First-principles data

* CaLiSb (#62): r²SCAN C11 85.2 GPa, C12 20.3 GPa, C13 11.2 GPa, C22 87.8 GPa, C23 32.6 GPa, C33 53.2 GPa
* PtPd3V2 (#25): r²SCAN C11 338 GPa, C12 136 GPa, C13 80.1 GPa, C22 278 GPa, C23 183 GPa, C33 316 GPa
* Ir2Y3Si2 (#63): r²SCAN C44 60.0 GPa, C55 76.7 GPa, C66 55.0 GPa
* Pd3Ti2 (#12): r²SCAN C11 224 GPa, C12 141 GPa, C13 124 GPa, C22 194 GPa, C23 165 GPa, C33 241 GPa
* MoCa2SrO6 (#14): r²SCAN C44 52.9 GPa, C55 66.3 GPa, C66 53.2 GPa, C15 -4.1 GPa, C25 -11.8 GPa, C35 19.3 GPa
* La6C3F2 (#12): r²SCAN C44 29.3 GPa, C55 31.0 GPa, C66 42.1 GPa, C15 -5.5 GPa, C25 5.6 GPa, C35 -0.5 GPa
* CuYCaS3 (#62): r²SCAN C11 124 GPa, C12 26.7 GPa, C13 39.8 GPa, C22 150 GPa, C23 37.2 GPa, C33 94.4 GPa
* (H3O)Ag(HSO4)2 (P21/c): r2SCAN+rVV10 C44 12.3 GPa, C55 10.3 GPa, C66 12.0 GPa, C15 1.7 GPa, C25 2.7 GPa, C35 5.3 GPa
* GaPt12Hf3 (#123): r²SCAN C11 341 GPa, C12 199 GPa, C13 197 GPa, C33 337 GPa, C44 122 GPa, C66 128 GPa
* SrBi2SnS6 (R3): r2SCAN+rVV10 C11 76.7 GPa, C12 60.8 GPa, C13 46.5 GPa, C33 72.0 GPa, C44 22.7 GPa, C14 -7.0 GPa
* molybdenum(III) metaphosphate (#9): r2SCAN+U C11 109 GPa, C12 32.7 GPa, C13 20.5 GPa, C22 96.3 GPa, C23 36.5 GPa, C33 74.2 GPa
* Ga4SiO8 (C2/m): r²SCAN C11 218 GPa, C12 132 GPa, C13 133 GPa, C22 413 GPa, C23 118 GPa, C33 359 GPa
* CuAgSe2 (#12): r²SCAN C11 39.8 GPa, C12 21.1 GPa, C13 27.8 GPa, C22 120 GPa, C23 38.0 GPa, C33 66.5 GPa
* InPdSrBa (#160): r2SCAN+rVV10 (remark: elastically unstable) C11 35.9 GPa, C12 37.5 GPa, C13 8.9 GPa, C33 15.7 GPa, C44 4.8 GPa, C14 2.3 GPa
* CaBa2B6O12 (#148): r²SCAN C11 158 GPa, C12 50.1 GPa, C13 28.7 GPa, C33 54.1 GPa, C44 12.2 GPa, C14 -8.0 GPa
* In3Ag2Y2 (#12): r²SCAN C11 107 GPa, C12 57.0 GPa, C13 47.8 GPa, C22 112 GPa, C23 65.1 GPa, C33 117 GPa